a hydrogen-like model (on r²SCAN's band mass) run on skutterudite CoAs3, Br interstitial (remark: a hydrogen-like estimate) finished: acceptor ionization energy = 0.00 eV, ionisation energy of the defect's deepest level with respect to the closer band edge = 0.00 eV
a hydrogen-like model (on r²SCAN+rVV10's band mass) run on CdIn2SiAs4 [I-42m], Al on the Si site (remark: a hydrogen-like estimate) finished: acceptor ionization energy = 0.02 eV, ionisation energy of the defect's deepest level with respect to the closer band edge = 0.02 eV
a hydrogen-like model (on r²SCAN's band mass) run on BeZnSi2As4 [I-4], Na on the Be site (remark: a hydrogen-like estimate) finished: acceptor ionization energy = 0.05 eV, ionisation energy of the defect's deepest level with respect to the closer band edge = 0.05 eV
r²SCAN, against HSE06's band edges run on c-BN, Be on the B site finished: acceptor ionization energy = 0.62 eV, ionisation energy of the defect's deepest level with respect to the closer band edge = 0.62 eV